Simulation summary

As<sub>32</sub>Ge<sub>13</sub>Pb<sub>2</sub>Si<sub>2</sub>Zn<sub>15</sub> (P-4)
functional: HSE
volume: 23 Å³ per atom